Calculated properties

Calculations on LiBF₄·H₂O [#52] with r2SCAN shifted to the HSE06 gap yield a n(0) of 1.36, a high-frequency dielectric constant of 1.84, a n(589 nm) of 1.36, an optical birefringence (λ → ∞) of 0.018, an optical anisotropy Δn (589 nm) of 0.018 and an Abbe number of 140.
Calculations on Cr2ZrO8 [Pmn21] with r2SCAN yield a stiffness matrix element C44 of 52.1 GPa, a stiffness matrix element C55 of 19.8 GPa and a stiffness matrix element C66 of 8.2 GPa.
With r2SCAN shifted to the HSE06 gap, we obtain for Sr₂Cu₂ZnO₂Se₂ [#139] a theoretical absorption edge offset above E_g of 0.08 eV, a direct optical absorption onset E_onset at 10 μm⁻¹ of 3.56 eV, a direct absorption coefficient at 589 nm of 1.4 per μm and an ideal solar cell efficiency for a 0.5 μm thick absorber with direct absorption only of 20.0 %.
With r2SCAN+rVV10, we obtain for Cs₂Ce₂MgSe₆ [#12] an electron occupation of the 5p subshell per cesium atom of 6.0, a cesium 5p band centre (filled states only, valence band top at zero) of -7.78 eV, an electron occupation of the 5d subshell per cerium atom of 2.1, an electron occupation of the 4f subshell per cerium atom of 1.0, a cerium 4f band centre (filled states only, valence band top at zero) of -0.36 eV and an electron occupation of the 4p subshell per selenium atom of 4.7.